{"compound": "SnHgSTe", "space_group": "Pmm2", "method": "r2SCAN meta-GGA", "density of states within about 0.2 eV of the Fermi level [states/eV per atom]": 0.158, "mean Fermi velocity [10⁵ m/s]": 5.896}